Simulation summary

r2SCAN meta-GGA run on Mn5NbRu4 (Cmmm) finished: ρ = 9.21 g cm⁻³, decomposition energy (negative if stable) = 121 meV/atom, cohesive energy Ec = 4.86 eV/atom, Fermi-level density of states = 0.82 per eV per atom
r²SCAN+rVV10 run on C2F2Ge5 (P-1) finished: ρ = 4.30 g cm⁻³, decomposition energy (negative if stable) = 71 meV/atom, cohesive energy Ec = 4.84 eV/atom, Fermi-level density of states = 0.01 per eV per atom
r²SCAN+rVV10 run on Al2AsMgSbSe4 (P3m1) finished: ρ = 4.27 g cm⁻³, decomposition energy (negative if stable) = 30 meV/atom, cohesive energy Ec = 3.75 eV/atom
r²SCAN+rVV10 run on O5PtSe (P2_1/c) finished: ρ = 6.68 g cm⁻³, decomposition energy (negative if stable) = 94 meV/atom, cohesive energy Ec = 3.84 eV/atom
r²SCAN+rVV10 run on MgSb2S4 (C2/m) finished: ρ = 3.91 g cm⁻³, decomposition energy (negative if stable) = 0 meV/atom, cohesive energy Ec = 3.53 eV/atom
r²SCAN+U run on O6TiVZr (C2) finished: ρ = 4.81 g cm⁻³, decomposition energy (negative if stable) = 49 meV/atom
r²SCAN+U run on CrF6NaRb2 (Fm-3m) finished: ρ = 4.04 g cm⁻³, decomposition energy (negative if stable) = -57 meV/atom
r2SCAN meta-GGA run on O5RuZn3 (Pmma) finished: ρ = 6.20 g cm⁻³, decomposition energy (negative if stable) = 54 meV/atom, cohesive energy Ec = 4.20 eV/atom